HSE gives a Vac$_\text{Ga}$ center in GaSr$_{2}$BaO$_{4}$F in I4/mcm (remark: further charges may be stable) a transition level (-1/-3) above E$_{v}$ of 2.31 eV and a transition level (-1/-3) below E$_{c}$ of 3.42 eV.

r²SCAN+rVV10 gives C$_{8}$H$_{20}$AuF$_{6}$N$_{4}$P in C2/m a V$_{zz}$(Au) of -100 ×10²¹ V/m², an asymmetry parameter of the electric field gradient at Au of 0.09, an Au quadrupolar coupling constant C$_{Q}$ (absolute value) of 1327 MHz and a highest-frequency Au NQR line of 665 MHz.

r²SCAN+rVV10 shifted to the HSE06 gap predicts that C$_{11}$H$_{12}$N$_{4}$S$_{2}$ in P$\bar{1}$ has an Abbe number V$_{d}$ of 6.2.

G0W0 from r²SCAN gives Th$_{2}$Se$_{5}$ in Pbcn (on the r2SCAN structure) a calculated smallest direct gap of 1.47 eV.

r²SCAN+rVV10 gives PaY$_{2}$Cs$_{3}$Se$_{6}$ in C2/m a mean atoms-in-molecules (AIM) charge on Cs of 0.74 e, a mean atoms-in-molecules (AIM) charge on Y of 1.92 e, a mean atoms-in-molecules (AIM) charge on Pa of 2.03 e and a mean atoms-in-molecules (AIM) charge on Se of -1.35 e.

r²SCAN with spin–orbit coupling gives FeMnGe in P$\bar{3}$m1 a m$_{orb}$(Fe) for M ∥ c of 0.037 Bohr magnetons and an orbital magnetic moment of iron with spins along the a axis of 0.046 Bohr magnetons.

r²SCAN predicts that the 193Ir Mössbauer spectrum of Pt$_{2}$IrRh in I$\bar{4}$m2 has an iridium quadrupole splitting Δ of 0.37 mm/s, a V$_{zz}$(Ir) of 2.39 ×10²¹ V/m² and an asymmetry parameter of the electric field gradient at Ir of 0.00.

r²SCAN with spin–orbit coupling predicts that Sb$_{2}$Te$_{2}$Se in R3m (remark: The undoped crystal's own electrons and holes change the coefficient by 10 μV/K or more up to 10¹⁸ per cm³ at 300 K, up to 10¹⁹ at 600 K and up to 10²⁰ at 900 K, and the second set's often at heavier doping and lower temperature too. Those values hang on the gap, and on giving electrons and holes the same relaxation time. r2SCAN usually makes a gap too narrow. HSE06 gives these bands a gap of 0.28 eV) has a S$_{a}$ (undoped, 600 K) of 4 μV/K and a S$_{a}$ (undoped, 900 K) of -11 μV/K.

r²SCAN gives RhFe$_{5}$Ti$_{6}$ in Cmmm a bandwidth of spin-wave excitations of 483 meV.

r²SCAN+U predicts that VZn$_{2}$O$_{4}$ in C2/m has a Zn root mean square displacement (1D RMSD) at 298 K of 0.098 angstrom, a V root mean square displacement (1D RMSD) at 298 K of 0.077 angstrom and an O root mean square displacement (1D RMSD) at 298 K of 0.087 angstrom.

r²SCAN+rVV10 gives a neutral Vac$_\text{Cr}$ center in Cr$_{2}$AgTe$_{4}$ in Fd$\bar{3}$m (Cr-rich) (remark: ends as Ag on Cr's site, 4.7 Å from a vacancy of Ag) a change in total magnetic moment of -3.4 Bohr magnetons.

r²SCAN gives Zn$_{2}$SiO$_{5}$ in Imm2 (remark: signs depend on the cell's orientation) a second-order NLO tensor element d$_{33}$ of -0.17 pm/V.